Calculated properties

## ordered W<sub>0.5</sub>Mo<sub>2.5</sub>Ir<sub>2</sub>Pt in Pmm2, orthorhombic
r2SCAN results
lattice parameter a: 2.750 Å
b: 4.450 Å
unit-cell parameter c: 14.59 Å

## monoclinic NbTe2 in C2/m, Au substituting for Nb (site 2 of 2), 1 in 9
optB88-vdW results
remark: doubtful: it includes the strain energy of another functional's geometry
ΔE<sub>sub</sub>: 1.70 eV

## barium calcium cadmium antimonide BaCaCdSb<sub>2</sub> in Cmc2<sub>1</sub>, orthorhombic, neutral Cd interstitial, 30-atom supercell, referenced to the pure elements
PBEsol results
formation energy: 0.99 eV

## InBiS2 in P21/m, (010) surface, 11.1 Å film
SG4 results
EA: 4.61 eV

## V5GaAl2 in I4/mmm, (100) surface, 5.5 Å film
HISS results
electron work function: 4.37 eV

## ordered RbCl<sub>0.8</sub>I<sub>0.2</sub> in C2/m, monoclinic, (010) facet, film 9.4 angstroms in thickness
HSE12 results
calculated smallest direct gap: 4.918 eV

## Y<sub>8</sub>As<sub>4</sub>PSe<sub>3</sub> in R-3m, rhombohedral, neutral Se vacancy defect, 32-atom supercell, referenced to the pure elements
LDA results
remark: doubtful: it includes the strain energy of another functional's geometry
formation energy: 4.71 eV

## intermetallic Ni<sub>7</sub>Ru in P-6m2, hexagonal
PBEsol results
volume: 10.8 Å^3/atom